Crystal, Method, Misfit strain for the best symmetry-preserving match to Co(0001) [%]
hexagonal FeCuO2, r2SCAN+U, 6.1